Calculated properties

1. H⁻ + TiF₃⁺ ion-pair channel of gas-phase TiHF₃ under electron impact: PBE0-D3(BJ)//ωB97X-D3(BJ) (remark: not checked against measurements) thermochemical threshold energy at 0 K 11.04 eV
2. the gas-phase dissociative electron attachment e⁻ + SeMe(iPr) → SeMe⁻ + iPr: PBE0-D3(BJ)//ωB97X-D3(BJ) (remark: not checked against measurements) thermochemical threshold energy at 0 K 0.79 eV
3. the gas-phase dissociative electron attachment e⁻ + Sn(NH2) → Sn⁻ + NH2: r²SCAN-D4//ωB97X-D3(BJ) (remark: not checked against measurements) thermochemical threshold energy at 0 K 1.61 eV
4. gas-phase dissociative electron attachment e⁻ + AlMe(tBu) → AlMe + tBu⁻: r²SCAN-D4//ωB97X-D3(BJ) (remark: not checked against measurements) thermochemical threshold energy at 0 K 1.60 eV
5. gas-phase dissociative electron attachment e⁻ + Ir(CO)(CNMe) → Ir(CNMe)⁻ + CO, CNMe: methyl isocyanide: PBE0-D3(BJ)//ωB97X-D3(BJ) (remark: not checked against measurements; includes a large, rough spin-orbit shift) thermochemical threshold energy at 0 K 1.63 eV
6. gas-phase dissociative ionization e⁻ + tBu-amd → (CH3)2CNC(CH3)NC(CH3)3⁺ + CH3 + 2 e⁻, parent molecule: the neutral radical of the N,N'-di-tert-butylacetamidinato ligand: B2GP-PLYP-D3(BJ)//ωB97X-D3(BJ) (remark: not checked against measurements) thermochemical threshold energy at 0 K 8.21 eV
7. gas-phase dissociative ionization e⁻ + MgMe2 → MgMe⁺ + CH3 + 2 e⁻: r²SCAN-D4//ωB97X-D3(BJ) (remark: not checked against measurements) thermochemical threshold energy at 0 K 9.17 eV
8. the gas-phase ion-pair formation e⁻ + WClBr → WCl⁺ + Br⁻ + e⁻: r²SCAN-D4//ωB97X-D3(BJ) (remark: not checked against measurements; a ground state's spin is unsure) thermochemical threshold energy at 0 K 8.61 eV
9. the gas-phase dissociative ionization e⁻ + ZnCl(hmds) → Zn(hmds)⁺ + Cl + 2 e⁻, hmds: bis(trimethylsilyl)amido: B2GP-PLYP-D3(BJ)//ωB97X-D3(BJ) (remark: not checked against measurements) thermochemical threshold energy at 0 K 11.91 eV
10. Co⁻ formation from gaseous Co(SiCl₃) by electron attachment with loss of neutral SiCl₃: PBE0-D3(BJ)//ωB97X-D3(BJ) (remark: not checked against measurements) thermochemical threshold energy at 0 K 1.72 eV
11. gas-phase EI fragmentation SiFClBr + e⁻ → [SiFCl]⁺ + Br + 2e⁻: B2GP-PLYP-D3(BJ)//ωB97X-D3(BJ) (remark: not checked against measurements) thermochemical threshold energy at 0 K 12.06 eV
12. the gas-phase ion-pair formation e⁻ + MoF(NH2) → Mo(NH2)⁺ + F⁻ + e⁻: CCSD(T)//ωB97X-D3(BJ) (remark: not checked against measurements) thermochemical threshold energy at 0 K 9.00 eV
13. the gas-phase dissociative electron attachment e⁻ + SiF3(OiPr) → SiF2(OiPr)⁻ + F: PBE0-D3(BJ)//ωB97X-D3(BJ) (remark: not checked against measurements) thermochemical threshold energy at 0 K 4.85 eV
14. gas-phase dissociative electron attachment e⁻ + LaMe → La⁻ + CH3: PBE0-D3(BJ)//ωB97X-D3(BJ) (remark: not checked against measurements; an atom's spin-orbit lowering may be too small) thermochemical threshold energy at 0 K 2.21 eV
15. the gas-phase dissociative electron attachment e⁻ + SrO → Sr + O⁻: CCSD(T)//ωB97X-D3(BJ) (remark: not checked against measurements) thermochemical threshold energy at 0 K 2.72 eV
16. gas-phase ion-pair formation e⁻ + HfMeF2 → HfMeF⁺ + F⁻ + e⁻: r²SCAN-D4//ωB97X-D3(BJ) (remark: not checked against measurements) thermochemical threshold energy at 0 K 10.49 eV
17. gas-phase EI fragmentation CHF₂CF₂ + e⁻ → [CHF₂CF]⁺ + F + 2e⁻, parent molecule: 1,1,2,2-tetrafluoroethyl radical: PBE0-D3(BJ)//ωB97X-D3(BJ) (remark: not checked against measurements) thermochemical threshold energy at 0 K 14.79 eV
18. gas-phase dissociative ionization e⁻ + NEt3 → NEt2 + C2H5⁺ + 2 e⁻, parent molecule: triethylamine: ωB97M-V//ωB97X-D3(BJ) thermochemical threshold energy at 0 K 11.12 eV
19. the gas-phase dissociative electron attachment e⁻ + BClBr2 → BClBr⁻ + Br: r²SCAN-D4//ωB97X-D3(BJ) (remark: not checked against measurements) thermochemical threshold energy at 0 K 2.89 eV
20. the gas-phase dissociative electron attachment e⁻ + NbMe4 → NbMe3 + CH3⁻: PBE0-D3(BJ)//ωB97X-D3(BJ) (remark: not checked against measurements) thermochemical threshold energy at 0 K 2.90 eV
21. gas-phase ion-pair formation e⁻ + EtCOMe → CH3CO⁺ + C2H5⁻ + e⁻, parent molecule: 2-butanone: ωB97M-V//ωB97X-D3(BJ) (remark: not checked against measurements) thermochemical threshold energy at 0 K 10.68 eV
22. gas-phase dissociative ionization e⁻ + Si(NH2)(OMe)2 → Si(NH2)(OMe)⁺ + OCH3 + 2 e⁻: CCSD(T)//ωB97X-D3(BJ) (remark: not checked against measurements) thermochemical threshold energy at 0 K 11.20 eV
23. gas-phase dissociative electron attachment e⁻ + CuCl(CNMe) → CuCl⁻ + CNMe, CNMe: methyl isocyanide: r²SCAN-D4//ωB97X-D3(BJ) (remark: not checked against measurements) thermochemical threshold energy at 0 K 1.11 eV
24. the gas-phase dissociative electron attachment e⁻ + HCOCl → HCO⁻ + Cl: r²SCAN-D4//ωB97X-D3(BJ) (remark: not checked against measurements) thermochemical threshold energy at 0 K 3.36 eV